crystal & symmetry & case & functional & remark & result \\
\hline
ZrSnS2Se2 & Imm2, #44 & - & MS0 & - & electron band mass 0.20 mₑ \\
Sc2InGaN4 & P2/m & - & r2SCAN & - & computed band gap 2.0 eV \\
chalcopyrite CuBS2 & - & uniaxial strain ε = -1% along [110] & PBEsol & - & lowest optical phonon frequency at Γ (imaginary shown as negative) 103.7 cm⁻¹; direction-averaged optical dielectric constant 8.694; mean long-wavelength refractive index 2.949 \\
ScInW2O8 & P-3m1, #164 & - & LDA & doubtful: it includes the strain energy of another functional's geometry & heat of formation -2.5 eV per atom \\
WMoN & P4/nmm, #129 & - & r2SCAN & without LO-TO splitting & ω_max(Γ) 591 cm⁻¹ \\
BaCu2 & Cmmm, #65 & - & PBEsol & - & average DOS within approximately ±0.4 eV of the Fermi level 0.445 states/eV per atom; maximum phonon frequency at Γ (simulation cell) 171.1 cm⁻¹ \\
ReSeS & P2/m, #10 & - & r2SCAN+rVV10 & - & average DOS within approximately ±0.4 eV of the Fermi level 0.325 states/eV per atom \\
LiMgHgAs & F-43m, #216 & - & PBEsol & - & heat of formation -0.4 eV per atom \\